Formula  Space group  System  Functional  Remark  Result
beta-silicon nitride  -  titanium at an interstitial site, charge +2, spin 1, about S6 symmetry, nucleus: Si with 4 N at 1.72 to 1.75 Å, 4.54 Å from the atom with the most spin, mean of 6 alike  HSE  the isotropic part lacks core polarization  principal ²⁹Si hyperfine value (smallest in size) -0.12 MHz; principal ²⁹Si hyperfine value (middle in size) -0.27 MHz; principal ²⁹Si hyperfine value (largest in size) -0.61 MHz
aqueous equilibrium [ZrF2(OH)2(H2O)2] + HF + H2O ⇌ [ZrF3(OH)(H2O)4]  -  -  PBE0-D3(BJ)/SMD//B3LYP-D4 with 12 explicit outer waters  not checked against measurements, and ωB97M-V/SMD's mean absolute error on binding constants is 1.8 log units  log10 of the equilibrium constant at 25 °C 2.0
a-Ga$_{2}$O$_{3}$  -  O atom (bonded to 4 Ga; 3.21 Å from the defect) at an O vacancy holding one H (charge +1; as H on metal; the missing O was bonded to 4 Ga; nearest metals Ga at 1.8 Å, Ga at 2.1 Å, Ga at 2.2 Å, Ga at 2.3 Å and Ga at 3.4 Å)  r²SCAN  not checked against measurements; a learned potential made the glass; without the cell's charged background, about 0.2 eV higher per unit of positive charge; with the core hole its sign may differ  initial-state O 1s binding-energy shift (relative to its element's mean in the defect-free film) 0.50 eV; initial-state O 1s binding-energy shift (relative to the same atom without the defect) 0.19 eV
monoclinic HfO$_{2}$(001) sandwiched between TaN(001) electrodes  -  model's 2 O atoms bonded to three Hf and one Ta in the monoclinic HfO2(001) in a stack  PBEsol on r²SCAN geometries  atoms' shifts narrowly missed their lab check; one small model of the interface; the stack has a lower, rebuilt form; the shift's zero is unsure by a few tenths of an eV  mean initial-state O 1s binding-energy shift (relative to the mean line 3 to 5.5 Å from the metal in the monoclinic HfO2(001)) 0.40 eV; lowest initial-state O 1s binding-energy shift (relative to the mean line 3 to 5.5 Å from the metal in the monoclinic HfO2(001)) 0.21 eV; highest initial-state O 1s binding-energy shift (relative to the mean line 3 to 5.5 Å from the metal in the monoclinic HfO2(001)) 0.59 eV
monoclinic hafnium oxide  P2$_{1}$/c, No. 14  fluorine–fluorine complex (F$_{O}$–F$_{O}$), charge -1, spin 1/2, on the O site with 3 Hf at a mean 2.08 Å and the O site with 3 Hf at a mean 2.08 Å, about C1 symmetry, nucleus: Hf with 5 O at 2.05 to 2.60 Å and 1 F at 2.23 Å, with the most spin  r²SCAN on HSE06 geometries  -  net spin on the atom (in its Voronoi cell) 0.330 electrons
COOH adsorbed on the N termination of epsilon-TaN(10$\bar{1}$1)  -  -  r²SCAN+rVV10//rev-vdW-DF2  the same calculation in rev-vdW-DF2 missed its lab check  formation energy (against H2O(g), CH4(g) and H2(g)) -0.42 eV
pristine W(110)  -  reaction MoO2Cl2 → MoO2Cl* + Cl* at a full inhibitor layer of acetic acid (bound by AcOH → C2H3O2* + ½ H2; 7.4 per nm²), 1.48 nm² supercell  optB88-vdW//r²SCAN+rVV10  not checked against measurements; the inhibitors move aside, over an unknown barrier  reaction energy (from the separated reactants to the adsorbed products) 0.43 eV
the aqueous reaction H2O + InCl2(NH2)(H2O) → NH3 + InCl2(OH)(H2O)  -  undissociated molecules at 1 mol/L in pure water, no explicit solvent  r²SCAN-D4/SMD//B3LYP-D4  checked against only a few measurements  Gibbs energy of reaction at 25 °C 43.5 kJ/mol
amorphous oxide of In and Zn in the atomic ratio 1:1  -  O atom (bonded to 1 In and 3 Zn; 3.61 Å from the defect) at interstitial H (charge -1; as a hydroxyl; nearest metals Zn at 2.5 Å, Zn at 2.6 Å, Zn at 2.7 Å, In at 2.8 Å and Zn at 3.0 Å)  LAK on r²SCAN geometries  such values missed their lab check; a learned potential made the glass; it may ionize in a larger cell; metals trap two of the electrons, and in HSE06 such forms are almost never as stable as charge +1; includes a lasting rearrangement of the glass; the sign means little, as η is near 1  quadrupole coupling C_Q of ¹⁷O -1.96 MHz
Mo_2 cluster on α-cristobalite SiO$_{2}$(101) with 4.9 Si-CH$_{3}$ groups per nm²  -  no reaction with the surface  HSE06+D3(BJ)//r²SCAN+rVV10  the same calculation in r2SCAN+rVV10 missed its lab check; rests on an intact structure that is metastable against reacting with the surface; the flat form isn't level  energy of the heaped or upright form less the flat-lying form -0.16 eV
Ti  P63/mmc  interstitial H at the prismatic ⟨a⟩ edge dislocation, Burgers vector 1/3⟨11-20⟩, line along [0001], glide plane (1-100), one defect per 9.2 Å of line  RPBE on PBEsol geometries  the same calculation in r2SCAN missed its lab check in other metals  binding energy to the dislocation (positive if they attract) 0.20 eV
magnesium- and silicon-codoped wurtzite Al$_{0.75}$Sc$_{0.25}$N, with 2.08% and 2.08% of cation sites occupied, respectively  -  cell and ions relaxed to zero stress, single Al$_{34}$Sc$_{12}$SiMgN$_{48}$ SQS cell  GGA-PBEsol  the same calculation in HSE06 missed its lab check  calculated band gap (counting any defect levels) 3.4 eV